| compound | space group | functional | result |
|---|---|---|---|
| Sn3Rh4Sr2Sb | P-4m2, No. 115 | r2SCAN | interband part of Im ε(ω) at a photon energy of 3 eV 7.3; interband part of Im ε(ω) at a photon energy of 5 eV 6.1 |
| Pt5ScB | P4/mmm, No. 123 | r2SCAN | interband part of Im ε(ω) at a photon energy of 3 eV 27; interband part of Im ε(ω) at a photon energy of 5 eV 11 |
| GaZnPdMn | F-43m, No. 216 | r2SCAN | interband part of Im ε(ω) at a photon energy of 0.5 eV 18; interband part of Im ε(ω) at a photon energy of 0.75 eV 10; interband part of Im ε(ω) at a photon energy of 1 eV 8.1; interband part of Im ε(ω) at a photon energy of 1.25 eV 7.7; interband part of Im ε(ω) at a photon energy of 1.5 eV 8.7; interband part of Im ε(ω) at a photon energy of 2 eV 8.7 |
| Cd3Nb | Pm-3m, No. 221 | r2SCAN | interband part of Im ε(ω) at a photon energy of 0.5 eV 16; interband part of Im ε(ω) at a photon energy of 0.75 eV 23; interband part of Im ε(ω) at a photon energy of 1 eV 20; interband part of Im ε(ω) at a photon energy of 1.25 eV 16; interband part of Im ε(ω) at a photon energy of 1.5 eV 14; interband part of Im ε(ω) at a photon energy of 2 eV 13 |
| Sn2Ag5Sr | Immm, No. 71 | r2SCAN | interband part of Im ε(ω) at a photon energy of 3 eV 7.8; interband part of Im ε(ω) at a photon energy of 5 eV 5.3 |
| Al4GaRu5 | P4/mmm, No. 123 | r2SCAN | interband part of Im ε(ω) at a photon energy of 3 eV 12; interband part of Im ε(ω) at a photon energy of 5 eV 5.7 |
| Ag2TeO4 | C2/m, No. 12 | r2SCAN | interband part of Im ε(ω) at a photon energy of 3 eV 2.5; interband part of Im ε(ω) at a photon energy of 5 eV 3.0 |
| Au4Ga3Sb3 | P3m1 | r2SCAN | interband part of Im ε(ω) at a photon energy of 0.5 eV 133; interband part of Im ε(ω) at a photon energy of 0.75 eV 93; interband part of Im ε(ω) at a photon energy of 1 eV 60; interband part of Im ε(ω) at a photon energy of 1.25 eV 46; interband part of Im ε(ω) at a photon energy of 1.5 eV 39; interband part of Im ε(ω) at a photon energy of 2 eV 25 |